Calculated properties

According to SG4, Hg₂Cd₄TeSSe₄ in Cm has a volume per atom of 29 Å³ per atom.

At the SOGGA level, ZrSc₇Bi₄ in I4̄2m shows a volume per atom of 24 Å³ per atom.